| crystal | symmetry | system | theory | remark | result |
|---|---|---|---|---|---|
| MgZn₃Se₄ | P4̄3m, #215 | As interstitial defect (Asᵢ), ordered phase of the alloy | HSE | the guest may have taken a host atom's site | distance from the As atom to its nearest neighbour, Se (charge +3) 2.38 Å |
| MgZnSe₂ | P4̄m2, #115 | As interstitial defect (Asᵢ), ordered phase of the alloy | r²SCAN+rVV10 | the guest may have taken a host atom's site | distance from the As atom to its nearest neighbour, Se (charge +3) 2.45 Å; distance from the As atom to its nearest neighbour, Se (charge +2) 2.45 Å |